Relaxed structures from a DFT study of Al(CH3CH(CH2)CH3)F2 adsorbed on Al-terminated NiAl(100)

They can include metastable forms and reference structures, such as a clean host or a free molecule. Learned potentials proposed many of the starting structures, and made any amorphous part.

A slab (Al49C4F2H9Ni36), relaxed in rev-vdW-DF2 with the first 48 atoms held:
100
Lattice="10.3862 0 0 -3.9947 9.5872 0 0 0 27.5" pbc="T T F"
Al 1.997 0.4 6
Al 5.992 1.198 6
Al -0.399 1.997 6
Al 3.595 2.796 6
Al 7.59 3.595 6
Al 1.198 4.394 6
Al 5.193 5.193 6
Al -1.198 5.992 6
Al 2.796 6.791 6
Al 6.791 7.59 6
Al 0.399 8.389 6
Al 4.394 9.188 6
Ni 0 0 7.44
Ni 3.995 0.799 7.44
Ni 7.989 1.598 7.44
Ni 1.598 2.397 7.44
Ni 5.593 3.196 7.44
Ni -0.799 3.995 7.44
Ni 3.196 4.794 7.44
Ni 7.19 5.593 7.44
Ni 0.799 6.392 7.44
Ni 4.794 7.19 7.44
Ni -1.598 7.989 7.44
Ni 2.397 8.788 7.44
Al 1.997 0.4 8.881
Al 5.992 1.198 8.881
Al -0.399 1.997 8.881
Al 3.595 2.796 8.881
Al 7.59 3.595 8.881
Al 1.198 4.394 8.881
Al 5.193 5.193 8.881
Al -1.198 5.992 8.881
Al 2.796 6.791 8.881
Al 6.791 7.59 8.881
Al 0.399 8.389 8.881
Al 4.394 9.188 8.881
Ni 0 0 10.321
Ni 3.995 0.799 10.321
Ni 7.989 1.598 10.321
Ni 1.598 2.397 10.321
Ni 5.593 3.196 10.321
Ni -0.799 3.995 10.321
Ni 3.196 4.794 10.321
Ni 7.19 5.593 10.321
Ni 0.799 6.392 10.321
Ni 4.794 7.19 10.321
Ni -1.598 7.989 10.321
Ni 2.397 8.788 10.321
Al -0.391 1.991 11.742
Al 7.582 3.599 11.74
Al 2.006 0.395 11.781
Al 5.977 1.179 11.771
Al 3.593 2.796 11.784
Al 1.204 4.401 11.771
Al 5.184 5.198 11.778
Al -1.193 6 11.772
Al 2.818 6.8 11.768
Al 6.793 7.588 11.783
Al 0.398 8.414 11.769
Al 4.382 9.167 11.771
Ni -0.812 3.978 13.146
Ni 10.356 0.022 13.195
Ni 7.988 1.598 13.164
Ni 5.63 3.176 13.196
Ni 7.199 5.581 13.238
Ni 0.833 6.449 13.198
Ni 3.977 0.821 13.35
Ni 1.586 2.402 13.25
Ni 3.147 4.811 13.29
Ni 4.824 7.182 13.346
Ni -1.562 7.948 13.294
Ni 2.38 8.767 13.335
Al 1.93 0.405 14.601
Al 6.033 1.228 14.612
Al -0.432 2.013 14.6
Al 3.6 2.835 14.63
Al 7.62 3.574 14.607
Al 1.104 4.38 14.645
Al 5.226 5.132 14.598
Al 2.841 6.776 14.632
Al 6.826 7.603 14.632
Al 0.368 8.421 14.64
Al 4.407 9.236 14.609
Al -1.185 5.895 14.658
F 2.484 6.623 16.422
F 0.365 8.019 16.432
Al 0.679 6.191 16.772
H -0.285 3.443 17.696
H 2.257 3.915 17.82
C 0.51 5.952 18.719
C -0.319 3.556 18.794
C 2.152 4.031 18.915
H -0.497 6.304 19.011
H -1.33 3.901 19.06
H -0.173 2.556 19.233
H 2.934 4.73 19.25
H 1.224 6.666 19.172
C 0.753 4.537 19.274
H 2.354 3.048 19.368
H 0.69 4.583 20.378

A slab (Al49C4F2H9Ni36), relaxed in rev-vdW-DF2 with the first 48 atoms held:
100
Lattice="10.3862 0 0 -3.9947 9.5872 0 0 0 27.5" pbc="T T F"
Al 1.997 0.4 6
Al 5.992 1.198 6
Al -0.399 1.997 6
Al 3.595 2.796 6
Al 7.59 3.595 6
Al 1.198 4.394 6
Al 5.193 5.193 6
Al -1.198 5.992 6
Al 2.796 6.791 6
Al 6.791 7.59 6
Al 0.399 8.389 6
Al 4.394 9.188 6
Ni 0 0 7.44
Ni 3.995 0.799 7.44
Ni 7.989 1.598 7.44
Ni 1.598 2.397 7.44
Ni 5.593 3.196 7.44
Ni -0.799 3.995 7.44
Ni 3.196 4.794 7.44
Ni 7.19 5.593 7.44
Ni 0.799 6.392 7.44
Ni 4.794 7.19 7.44
Ni -1.598 7.989 7.44
Ni 2.397 8.788 7.44
Al 1.997 0.4 8.881
Al 5.992 1.198 8.881
Al -0.399 1.997 8.881
Al 3.595 2.796 8.881
Al 7.59 3.595 8.881
Al 1.198 4.394 8.881
Al 5.193 5.193 8.881
Al -1.198 5.992 8.881
Al 2.796 6.791 8.881
Al 6.791 7.59 8.881
Al 0.399 8.389 8.881
Al 4.394 9.188 8.881
Ni 0 0 10.321
Ni 3.995 0.799 10.321
Ni 7.989 1.598 10.321
Ni 1.598 2.397 10.321
Ni 5.593 3.196 10.321
Ni -0.799 3.995 10.321
Ni 3.196 4.794 10.321
Ni 7.19 5.593 10.321
Ni 0.799 6.392 10.321
Ni 4.794 7.19 10.321
Ni -1.598 7.989 10.321
Ni 2.397 8.788 10.321
Al 2.805 6.786 11.742
Al 0.393 8.395 11.74
Al 1.989 0.406 11.779
Al 6.005 1.219 11.771
Al -0.399 1.974 11.769
Al 3.594 2.799 11.784
Al 7.567 3.586 11.768
Al 1.194 4.387 11.771
Al 5.201 5.187 11.78
Al -1.204 5.984 11.772
Al 6.793 7.589 11.783
Al 4.409 9.207 11.771
Ni 0.809 6.412 13.146
Ni 4.027 0.774 13.193
Ni -0.839 3.94 13.197
Ni 3.187 4.802 13.248
Ni 4.762 7.209 13.195
Ni -1.584 7.986 13.24
Ni 2.398 8.79 13.165
Ni 8.003 1.62 13.335
Ni 1.563 2.436 13.291
Ni 5.564 3.203 13.348
Ni 7.241 5.575 13.292
Ni -3.974 9.563 13.349
Al 2.067 0.394 14.599
Al 5.98 1.149 14.611
Al -0.368 1.964 14.635
Al 3.561 2.777 14.63
Al 7.547 3.611 14.637
Al 1.176 4.49 14.643
Al 5.162 5.253 14.6
Al 2.769 6.814 14.601
Al 6.792 7.551 14.632
Al 0.431 8.372 14.604
Al 4.355 9.157 14.611
Al -1.105 6.016 14.657
F -0.359 2.361 16.424
F 7.912 3.764 16.43
Al -0.67 4.193 16.77
H 1.189 6.433 17.651
H 2.114 4.017 17.802
C -0.522 4.455 18.715
C 1.084 6.418 18.751
C 1.975 4.065 18.898
H -1.349 5.125 19.015
H 0.262 7.101 19.014
H -0.746 3.472 19.173
H 2.015 6.823 19.176
H 1.794 3.039 19.255
H 2.923 4.417 19.332
C 0.814 4.997 19.253
H 0.75 5.043 20.357

A slab (Al49C4F2H9Ni36), relaxed in rev-vdW-DF2 with the first 48 atoms held:
100
Lattice="10.3862 0 0 -3.9947 9.5872 0 0 0 27.5" pbc="T T F"
Al 1.997 0.4 6
Al 5.992 1.198 6
Al -0.399 1.997 6
Al 3.595 2.796 6
Al 7.59 3.595 6
Al 1.198 4.394 6
Al 5.193 5.193 6
Al -1.198 5.992 6
Al 2.796 6.791 6
Al 6.791 7.59 6
Al 0.399 8.389 6
Al 4.394 9.188 6
Ni 0 0 7.44
Ni 3.995 0.799 7.44
Ni 7.989 1.598 7.44
Ni 1.598 2.397 7.44
Ni 5.593 3.196 7.44
Ni -0.799 3.995 7.44
Ni 3.196 4.794 7.44
Ni 7.19 5.593 7.44
Ni 0.799 6.392 7.44
Ni 4.794 7.19 7.44
Ni -1.598 7.989 7.44
Ni 2.397 8.788 7.44
Al 1.997 0.4 8.881
Al 5.992 1.198 8.881
Al -0.399 1.997 8.881
Al 3.595 2.796 8.881
Al 7.59 3.595 8.881
Al 1.198 4.394 8.881
Al 5.193 5.193 8.881
Al -1.198 5.992 8.881
Al 2.796 6.791 8.881
Al 6.791 7.59 8.881
Al 0.399 8.389 8.881
Al 4.394 9.188 8.881
Ni 0 0 10.321
Ni 3.995 0.799 10.321
Ni 7.989 1.598 10.321
Ni 1.598 2.397 10.321
Ni 5.593 3.196 10.321
Ni -0.799 3.995 10.321
Ni 3.196 4.794 10.321
Ni 7.19 5.593 10.321
Ni 0.799 6.392 10.321
Ni 4.794 7.19 10.321
Ni -1.598 7.989 10.321
Ni 2.397 8.788 10.321
Al 1.994 0.395 11.79
Al 5.984 1.178 11.763
Al -0.39 2.016 11.766
Al 3.602 2.773 11.765
Al 7.609 3.609 11.764
Al 1.2 4.4 11.774
Al 5.22 5.194 11.763
Al -1.219 5.999 11.764
Al 2.791 6.788 11.772
Al 6.797 7.594 11.787
Al 0.383 8.407 11.762
Al 4.38 9.173 11.763
Ni 10.324 0.036 13.231
Ni 7.999 1.587 13.181
Ni 5.627 3.175 13.183
Ni 3.229 4.777 13.159
Ni 0.749 6.429 13.196
Ni 4.79 7.174 13.243
Ni 3.987 0.804 13.325
Ni 1.61 2.412 13.259
Ni -0.753 4.043 13.283
Ni 7.187 5.594 13.324
Ni -1.576 7.976 13.338
Ni 2.367 8.731 13.277
Al 1.939 0.413 14.617
Al 6.033 1.214 14.587
Al -0.413 2.034 14.611
Al 3.632 2.822 14.623
Al 7.595 3.548 14.589
Al 5.187 5.155 14.624
Al -1.226 5.965 14.638
Al 6.756 7.633 14.614
Al 0.413 8.427 14.637
Al 4.351 9.179 14.61
Al 1.296 4.418 14.655
Al 2.823 6.702 14.656
F -0.833 5.956 16.43
F 0.572 8.064 16.429
Al 1.001 6.258 16.774
H 3.312 4.478 17.646
H 0.934 3.474 17.858
C 3.315 4.607 18.743
C 1.292 6.139 18.718
C 1 3.633 18.951
H 3.972 5.461 18.974
H 1.934 6.997 18.995
H 3.763 3.702 19.181
H 0.31 6.332 19.19
H -0.023 3.78 19.329
C 1.895 4.835 19.267
H 1.399 2.706 19.392
H 1.959 4.92 20.37

A slab (Al49C4F2H9Ni36), relaxed in rev-vdW-DF2 with the first 48 atoms held:
100
Lattice="10.3862 0 0 -3.9947 9.5872 0 0 0 27.5" pbc="T T F"
Al 1.997 0.4 6
Al 5.992 1.198 6
Al -0.399 1.997 6
Al 3.595 2.796 6
Al 7.59 3.595 6
Al 1.198 4.394 6
Al 5.193 5.193 6
Al -1.198 5.992 6
Al 2.796 6.791 6
Al 6.791 7.59 6
Al 0.399 8.389 6
Al 4.394 9.188 6
Ni 0 0 7.44
Ni 3.995 0.799 7.44
Ni 7.989 1.598 7.44
Ni 1.598 2.397 7.44
Ni 5.593 3.196 7.44
Ni -0.799 3.995 7.44
Ni 3.196 4.794 7.44
Ni 7.19 5.593 7.44
Ni 0.799 6.392 7.44
Ni 4.794 7.19 7.44
Ni -1.598 7.989 7.44
Ni 2.397 8.788 7.44
Al 1.997 0.4 8.881
Al 5.992 1.198 8.881
Al -0.399 1.997 8.881
Al 3.595 2.796 8.881
Al 7.59 3.595 8.881
Al 1.198 4.394 8.881
Al 5.193 5.193 8.881
Al -1.198 5.992 8.881
Al 2.796 6.791 8.881
Al 6.791 7.59 8.881
Al 0.399 8.389 8.881
Al 4.394 9.188 8.881
Ni 0 0 10.321
Ni 3.995 0.799 10.321
Ni 7.989 1.598 10.321
Ni 1.598 2.397 10.321
Ni 5.593 3.196 10.321
Ni -0.799 3.995 10.321
Ni 3.196 4.794 10.321
Ni 7.19 5.593 10.321
Ni 0.799 6.392 10.321
Ni 4.794 7.19 10.321
Ni -1.598 7.989 10.321
Ni 2.397 8.788 10.321
Al -0.391 1.992 11.742
Al 7.583 3.602 11.74
Al 2.006 0.394 11.78
Al 5.987 1.191 11.772
Al 3.598 2.796 11.783
Al 1.213 4.414 11.772
Al 5.184 5.199 11.779
Al -1.186 6.013 11.771
Al 2.797 6.767 11.769
Al 6.79 7.592 11.784
Al 0.376 8.38 11.768
Al 4.39 9.18 11.771
Ni 8 1.618 13.146
Ni 10.378 0.009 13.247
Ni 1.567 2.416 13.196
Ni 5.606 3.192 13.24
Ni -0.799 3.996 13.165
Ni 7.222 5.567 13.194
Ni 2.356 8.734 13.197
Ni 4.046 0.782 13.292
Ni 3.216 4.77 13.35
Ni 0.812 6.414 13.336
Ni 4.758 7.229 13.292
Ni -1.627 7.997 13.347
Al 1.966 0.459 14.599
Al -0.427 2.021 14.6
Al 3.596 2.758 14.632
Al 7.621 3.578 14.605
Al 1.159 4.364 14.611
Al 5.262 5.187 14.599
Al -1.211 5.943 14.611
Al 2.827 6.759 14.635
Al 6.757 7.572 14.63
Al 0.355 8.405 14.637
Al 4.372 9.283 14.641
Al 6.086 1.222 14.659
F 2.832 7.158 16.424
F 0.716 8.559 16.431
Al 2.52 8.989 16.77
H 8.566 1.473 17.658
H 5.263 8.571 17.823
C 2.669 9.258 18.715
C 8.449 1.473 18.757
C 5.117 8.634 18.918
H 5.903 0.42 19
H 7.693 2.232 19.009
H 9.41 1.79 19.19
H 2.348 8.306 19.179
C 8.041 0.086 19.261
H 4.837 7.631 19.274
H 6.091 8.896 19.361
H 7.974 0.142 20.365

A slab (Al49C4F2H9Ni36), relaxed in rev-vdW-DF2 with the first 48 atoms held:
100
Lattice="10.3862 0 0 -3.9947 9.5872 0 0 0 27.5" pbc="T T F"
Al 1.997 0.4 6
Al 5.992 1.198 6
Al -0.399 1.997 6
Al 3.595 2.796 6
Al 7.59 3.595 6
Al 1.198 4.394 6
Al 5.193 5.193 6
Al -1.198 5.992 6
Al 2.796 6.791 6
Al 6.791 7.59 6
Al 0.399 8.389 6
Al 4.394 9.188 6
Ni 0 0 7.44
Ni 3.995 0.799 7.44
Ni 7.989 1.598 7.44
Ni 1.598 2.397 7.44
Ni 5.593 3.196 7.44
Ni -0.799 3.995 7.44
Ni 3.196 4.794 7.44
Ni 7.19 5.593 7.44
Ni 0.799 6.392 7.44
Ni 4.794 7.19 7.44
Ni -1.598 7.989 7.44
Ni 2.397 8.788 7.44
Al 1.997 0.4 8.881
Al 5.992 1.198 8.881
Al -0.399 1.997 8.881
Al 3.595 2.796 8.881
Al 7.59 3.595 8.881
Al 1.198 4.394 8.881
Al 5.193 5.193 8.881
Al -1.198 5.992 8.881
Al 2.796 6.791 8.881
Al 6.791 7.59 8.881
Al 0.399 8.389 8.881
Al 4.394 9.188 8.881
Ni 0 0 10.321
Ni 3.995 0.799 10.321
Ni 7.989 1.598 10.321
Ni 1.598 2.397 10.321
Ni 5.593 3.196 10.321
Ni -0.799 3.995 10.321
Ni 3.196 4.794 10.321
Ni 7.19 5.593 10.321
Ni 0.799 6.392 10.321
Ni 4.794 7.19 10.321
Ni -1.598 7.989 10.321
Ni 2.397 8.788 10.321
Al 5.2 5.176 11.75
Al 1.983 0.407 11.775
Al 5.994 1.202 11.768
Al -0.42 1.978 11.798
Al 3.587 2.797 11.755
Al 7.59 3.571 11.769
Al 1.196 4.374 11.767
Al -1.199 5.998 11.754
Al 2.802 6.817 11.753
Al 6.801 7.608 11.768
Al 0.402 8.393 11.785
Al 4.412 9.203 11.796
Ni 3.987 0.805 13.242
Ni -0.809 4.009 13.207
Ni 3.198 4.849 13.165
Ni 7.186 5.577 13.174
Ni 0.815 6.368 13.214
Ni 4.833 7.163 13.197
Ni 1.551 2.359 13.32
Ni 5.609 3.169 13.291
Ni -1.592 8.02 13.252
Ni 2.398 8.825 13.261
Ni 7.913 1.584 13.36
Ni -3.949 9.585 13.376
Al 3.563 2.89 14.505
Al -0.459 2.027 14.637
Al 7.601 3.643 14.618
Al 1.199 4.412 14.614
Al 5.195 5.188 14.607
Al -1.214 5.989 14.586
Al 2.831 6.793 14.598
Al 6.812 7.529 14.611
Al 4.408 9.13 14.624
Al 2.059 0.405 14.688
Al 5.913 1.185 14.69
Al 0.43 8.262 14.656
F 2.513 0.538 16.489
F 5.453 1.132 16.501
Al 0.202 9.368 16.916
H 0.589 6.538 17.845
H -1.811 7.48 17.764
C 0.54 6.622 18.946
C -1.787 7.579 18.866
C 0.218 9.137 18.87
H -2.442 8.421 19.138
H 1.254 9.263 19.233
H 3.634 0.388 19.301
H 0.156 5.666 19.333
H -2.223 6.657 19.28
H 1.57 6.751 19.315
C -0.354 7.793 19.362
H -0.385 7.812 20.469
